Computed values

Formula  Space group  Case  Method  Result
MgScNi4  F-43m  -  SCAN+rVV10  DOS near E_F (about ±0.4 eV) 0.780 states/eV per atom
Mo1 Pd4  #87  H_i^0 defect, periodic cell with 30 atoms  HSE06  DOS near E_F (about ±0.4 eV) 0.545 states/eV per atom
Cu1 Pt7  #225  Co_Cu defect, substitution level 1/4  AM05  DOS near E_F (about ±0.4 eV) 1.212 states/eV per atom; spin polarization near the Fermi level -11.25 %; net spin magnetization integrated over the cell 4.184 μB; highest spin magnetic moment among all atomic sites 2.170 μB
Co2 Mn3 Ni4 Pt3  #99  -  TASK  DOS near E_F (about ±0.4 eV) 0.652 states/eV per atom; spin polarization near the Fermi level -50.67 %; highest spin magnetic moment among all atomic sites 4.084 μB
Mn6 Sn6 Y1  #191  Fe_Mn defect, substitution level 1/18  v2-sregTM  DOS near E_F (about ±0.4 eV) 0.807 states/eV per atom; spin polarization near the Fermi level -30.42 %; net spin magnetization integrated over the cell 52.18 μB; highest spin magnetic moment among all atomic sites 3.229 μB
Hf1 Ni9 Si2  #123  -  r2SCAN+SOC  DOS near E_F (about ±0.4 eV) 0.558 states/eV per atom
NaPd3Ge2  Imma  Cu substituting for Pd (site 2 of 2), 1 in 18  HSE03  DOS near E_F (about ±0.4 eV) 0.190 states/eV per atom
Hf5 Si4  #92  Sb_Si defect (site 1 of 2), substitution level 1/16  SG4  DOS near E_F (about ±0.4 eV) 0.494 states/eV per atom